{"formula": "zincblende boron nitride", "case": "H in an interstitial position, charge +1, atom: B with 1 H at 1.40 Å and 3 N at 1.46 to 1.51 Å, 1.4 Å from the defect", "xc": "HSE06 ΔSCF on r²SCAN geometries", "remark": "such values missed their lab check, which had only other elements", "change in boron 1s binding energy from its perfect-crystal value [eV]": 1.94}
{"formula": "bond scission in CCHCHCCHC* to give CHCCHCHC* and a carbon adatom on Rh(111) with a pre-existing iodine adlayer of 3.0 atoms per nm²", "case": "slab area 1.01 × 10⁻¹⁴ cm² per cell", "xc": "optB88-vdW//rev-vdW-DF2", "remark": "the same calculation in rev-vdW-DF2 missed its lab check on clean surfaces' barriers", "activation barrier relative to the adsorbed reactant [eV]": 1.35, "reverse barrier referenced to the products adsorbed separately [eV]": 1.31, "coverage-induced shift of the transition-state energy from its clean-surface value, both relative to the gas phase [eV]": 0.48}